First-principles data

r2SCAN meta-GGA predicts that the O interstitial near the SiO2/4H-SiC(11-20) interface (z = 0.6 Å into a-SiO2 (z = 0 at interface 1), nearest bonded atoms 2 Si at q = +2 and 2 Si at q = -2) (remark: one site in one model; a metastable level in HSE06; the defect moves or rebonds away from this site; the same calculation in HSE06 missed its lab check) has a transition level above valence band of 4H-SiC (+2/+1) of 0.77 eV and a transition level above valence band of 4H-SiC (+1/0) of 0.45 eV.